DFT results

Calculations on chalcopyrite CuBS₂ with hybrid DFT (HSE06) yield an E_f of -0.5 eV per atom.